First-principles data

- TaSi15C16 [Cm], (121) surface: r2SCAN surface energy 2.29 J/m²
- ZrBr2Cl2 [P2/c]: r²SCAN+rVV10 magnetic moment 0.00 μB per atom
- chalcopyrite BeGeP2: HSE06+D3 formation energy -0.34 eV per atom
- Gd4Ni2Si2Bi [Pnma]: r2SCAN magnetic moment 3.28 μB per atom